{"compound": "C10H6Ga2F4N4", "space_group": "C2/m, no. 12", "system": "+1.5% axial strain in the [001] direction", "method": "HSE06+D3(BJ)", "effective mass of electrons [m₀]": 2.80}
{"compound": "Mn3Sn2S2", "space_group": "R-3m", "method": "PBEsol", "magnetic moment [Bohr magnetons per atom]": 0.71}
{"compound": "francium chromium sulfide (FrCrS2)", "space_group": "R-3m, no. 166", "system": "FM configuration", "method": "BLYP+U", "magnetic moment [Bohr magnetons per atom]": 0.75}
{"compound": "molybdenum silver oxide (Mo4Ag3O12)", "space_group": "Im-3, no. 204", "method": "r2SCAN", "density of states within about 0.4 eV of the Fermi energy [states/eV per atom]": 0.216}
{"compound": "Nb7Ru", "space_group": "I4/mmm", "method": "vdW-DF-cx", "cell volume per atom [Å³/atom]": 16.9}
{"compound": "Ti6NiBi2 intermetallic", "space_group": "P-62m, no. 189", "method": "PBEsol", "density of states within about 0.2 eV of the Fermi energy [states/eV per atom]": 0.918, "VRH shear modulus G [GPa]": 59.22, "isotropic Young's modulus in the Voigt–Reuss–Hill (VRH) scheme [GPa]": 152.0, "C11 [GPa]": 198.2, "C12 [GPa]": 93.16, "C13 [GPa]": 80.81}
{"compound": "vanadium cobalt germanide (VCoGe)", "space_group": "Pnma, no. 62", "system": "biaxially strained by -0.8% in the (001) plane", "method": "r2SCAN", "longest Co bond length in the first coordination shell [Å]": 2.886, "out-of-plane strain normal to (001) [%]": 0.686}
{"compound": "Cd3Zn5S4Se4", "space_group": "P3m1", "system": "at 6 GPa", "method": "HSE06", "ΔV/V [%]": -7.927}
{"compound": "Co3PtAl4 intermetallic", "space_group": "Pmmm, no. 47", "method": "HSE06", "remark": "doubtful: a missing or small moment may come from starting with too little spin, or none", "cell volume per atom [Å³/atom]": 12.0}
{"compound": "ordered Cd0.2Zn0.8Se0.6Te0.4", "space_group": "Cm, no. 8", "system": "biaxially strained by +1.6% in the (001) plane", "method": "HSE06", "lattice parameter a [Å]": 14.16, "b [Å]": 4.273, "lattice constant c [Å]": 10.35, "crystallographic density Dx [g/cc]": 5.352, "avg. NN distance rNN [Å]": 2.547, "shortest center-to-vertex distance in the Se coordination polyhedron [Å]": 2.496}
{"compound": "ordered Ga0.5Al0.5P0.5As0.5", "space_group": "Pmm2, no. 25", "system": "at 1.5 GPa", "method": "GW (G0W0@r2SCAN)", "computed smallest direct gap [eV]": 2.222}
{"compound": "ordered Ga0.375Al0.625N", "space_group": "P1, no. 1", "system": "P1 atomic arrangement with 50% mixed pairs", "method": "r2SCAN", "E_form [eV per atom]": -1.31}
{"compound": "Sr3Cd2SnGe", "space_group": "Imm2", "method": "r2SCAN", "lattice parameter a [Å]": 4.669, "b [Å]": 4.853, "lattice constant c [Å]": 19.85, "crystallographic density Dx [g/cc]": 5.014, "avg. NN distance rNN [Å]": 3.036}
{"compound": "DyRuNi intermetallic", "space_group": "Imma, no. 74", "system": "biaxially strained by -2.4% in the (100) plane", "method": "PBEsol", "longest Ni bond length in the first coordination shell [Å]": 2.548, "out-of-plane strain normal to (100) [%]": 2.687}
{"compound": "strontium ruthenium sulfide (Sr2RuS4)", "space_group": "I4/mmm, no. 139", "method": "PBEsol", "computed energy gap [eV]": 0.00}
{"compound": "SnO (tin(II) oxide)", "space_group": "Pmn21, no. 31", "system": "biaxially strained by -1% in the (100) plane", "experiment": "unstrained SnO (P4/nmm): smallest direct gap = 2.27 eV", "method": "HSE06+D3(BJ)", "computed smallest direct gap [eV]": 2.508, "hole effective mass (harmonic mean over directions) [m₀]": 0.691}
{"compound": "Zr2Mo3WO16", "space_group": "P1", "system": "+1% biaxial strain in the (001) plane, other dimensions held", "method": "r2SCAN", "remark": "doubtful", "hole effective mass (harmonic mean over directions) [m₀]": 2.163}
{"compound": "Sr2IrO4 (distrontium iridium tetroxide)", "space_group": "I4/mmm, no. 139", "method": "SevenNet-l3i5 (machine-learned potential)", "E_form [eV per atom]": -1.93}
{"compound": "Ag2GeS3", "space_group": "P1", "experiment": "Ag2GeS3 (orthorhombic, Cmc21): density = 4.828 g/cm³ (calculated from lattice parameters, X-ray)", "method": "PBEsol", "crystallographic density Dx [g/cc]": 4.846, "avg. NN distance rNN [Å]": 2.323, "lattice parameter a [Å]": 6.792, "b [Å]": 6.877, "lattice constant c [Å]": 6.895}
{"compound": "CoAuCuBi3 intermetallic", "space_group": "P-3m1, no. 164", "system": "at 1.5 GPa", "method": "r2SCAN", "ΔV/V [%]": -1.631}
{"compound": "magnesium zinc selenide (Mg3Zn4Se7)", "space_group": "R3m, no. 160", "method": "r2SCAN+SOC", "remark": "doubtful: it includes the strain energy of another functional's geometry", "E_form [eV per atom]": -1.10}
{"compound": "cesium lithium chromium hydride (Cs2LiCrH6)", "space_group": "P-3m1, no. 164", "method": "MACE-MPA-0 (machine-learned potential)", "lowest zone-centre optic mode frequency (negative when imaginary) [1/cm]": 48.03}
{"compound": "SrCaCr2O8", "space_group": "I-4m2", "method": "CAM-B3LYP+SOC", "C33 [GPa]": 185.4, "C44 [GPa]": 30.66, "Poisson's ratio (Voigt–Reuss–Hill average)": 0.329, "polycrystalline longitudinal sound velocity [km/s]": 5.561, "transverse acoustic velocity vT in polycrystalline form [km/s]": 2.805, "θD from elastic constants [K]": 383.0}
{"compound": "USbS", "space_group": "I4/mmm", "method": "PBEsol+SOC", "magnetic moment [Bohr magnetons per atom]": 0.68}
{"compound": "ordered SnS0.75Te0.25", "space_group": "C2/m, no. 12", "system": "in the Ge4S3Te lattice", "method": "r2SCAN", "density of states within about 0.2 eV of the Fermi energy [states/eV per atom]": 0.037}
{"compound": "C18H8N4O2", "space_group": "C2/m, no. 12", "method": "AK13", "computed smallest direct gap [eV]": 2.129}
{"compound": "Co2PdFe4 intermetallic", "space_group": "I4mm, no. 107", "system": "biaxially strained by +1.6% in the (110) plane", "method": "r2SCAN", "lattice parameter a [Å]": 2.850, "lattice constant c [Å]": 21.21, "crystallographic density Dx [g/cc]": 8.636, "avg. NN distance rNN [Å]": 2.458, "shortest center-to-vertex distance in the Fe coordination polyhedron [Å]": 2.402, "longest Fe bond length in the first coordination shell [Å]": 2.967}
{"compound": "Ti4Pd4AgAu3 intermetallic", "space_group": "Imm2, no. 44", "method": "PET-OMat-S (machine-learned potential)", "K0 [GPa]": 150}
{"compound": "lutetium scandium niobium silicide (LuScNb2Si2)", "space_group": "P21/m, no. 11", "method": "r2SCAN", "density of states within about 0.4 eV of the Fermi energy [states/eV per atom]": 0.677}
{"compound": "Mg6Ni2Ag intermetallic", "space_group": "P-3m1, no. 164", "method": "MS2", "density of states within about 0.2 eV of the Fermi energy [states/eV per atom]": 0.460}
{"compound": "L12 TiPd3", "system": "biaxially strained by +2.4% in the (111) plane", "method": "r2SCAN", "computed energy gap [eV]": 0.00}
{"compound": "Mn2C", "space_group": "P63/mmc", "method": "PBEsol+DMFT", "maximum PM-phase persistent d-shell moment [μ_B]": 0.187, "largest instantaneous d-shell magnetic moment [μ_B]": 1.936, "quasi-particle mass in units of the bare band mass": 1.355}